{"formula": "CdSn₄Te₅", "sg": "I4/mmm", "xc": "DFT-LDA", "calculated energy band gap [eV]": 0.00}
{"formula": "AgAuNa₂Te₂", "sg": "Pmmn", "xc": "HSE06 hybrid DFT", "calculated energy band gap [eV]": 0.43}
{"formula": "Ag₄Co₃IrTe₈", "sg": "R3̄m", "case": "under biaxial strain of -3% in the (0001) plane, other dimensions fixed", "xc": "HSE06 hybrid DFT", "calculated energy band gap [eV]": 0.00}
{"formula": "ordered CdS₀.₂₅Se₀.₇₅", "sg": "Pmm2", "case": "with the lattice vectors of Hg₄SSe₃", "xc": "TASK", "calculated energy band gap [eV]": 2.01}